DFT results

- Ag$_2$Sb in No. 225, fixed Rh$_2$Sb cell: r²SCAN DOS near E$_F$ (about ±0.2 eV) 0.287 states/eV per atom, mean carrier speed at the Fermi energy 11.76 10⁵ m/s
- Hf$_5$Cd in No. 123, [100] axis strained uniaxially by +1%: r2SCAN+SOC DOS near E$_F$ (about ±0.2 eV) 1.100 states/eV per atom, strain energy per atom 0.763 meV/atom, uniaxial stress (+ tensile, − compressive) 1.063 GPa
- Au$_5$Cu in No. 189: LDA DOS near E$_F$ (about ±0.2 eV) 0.296 states/eV per atom
- MoPd$_3$ in No. 59: LDA DOS near E$_F$ (about ±0.2 eV) 0.727 states/eV per atom
- Bi2AsN in P4/mmm, on the lattice of Y2AsN: PBEsol DOS near E$_F$ (about ±0.2 eV) 0.256 states/eV per atom, mean carrier speed at the Fermi energy 6.302 10⁵ m/s
- Ti$_4$InN$_2$S in No. 187: r2SCAN+rVV10 DOS near E$_F$ (about ±0.2 eV) 0.510 states/eV per atom
- La4As in Pm-3m: HISS+SOC DOS near E$_F$ (about ±0.2 eV) 1.460 states/eV per atom
- VTiSn$_2$C$_4$ in No. 156: r2SCAN+rVV10 DOS near E$_F$ (about ±0.2 eV) 0.321 states/eV per atom